Computed values

formula & case & theory & remark & ¹⁷O NMR quadrupolar coupling parameter C_Q [MHz] \\
\hline
low-density non-crystalline InGaZnO4 (mass density 4.75 g/cm³) & O atom (bonded to 1 In, 1 Ga and 1 Zn; 2.71 Å from the defect) at an O vacancy (charge +2; the missing O was bonded to 1 In, 1 Ga and 1 Zn; nearest metals Zn at 2.3 Å, In at 3.3 Å, Ga at 3.3 Å and In at 3.6 Å) & LAK on r²SCAN geometries & such values missed their lab check; a learned potential made the glass & 4.62 \\